Calculated properties

With HSE06, we obtain for Ag2CdSiTe4 (No. 121) a theoretical band gap of 1.10 eV.
Calculations on half-Heusler CoSbTi (No. 216) with the relaxation of a second structure type (r²SCAN) yield a DFT bandgap change ΔEg on going to the ZrBeSi-type phase of -1.2 eV and a ΔV/V0 (original phase → ZrBeSi-type) of -5.9 %.
Calculations on Au2CdLi (No. 119) with r2SCAN yield a heat of formation of -0.41 eV atom⁻¹.
Calculations on Ca2FeH6 (No. 225) with r2SCAN yield an average H2 desorption energy for complete release of 1.82 eV per molecule and a relative mass loss Δm/m0 on full H2 removal of 4.26 %.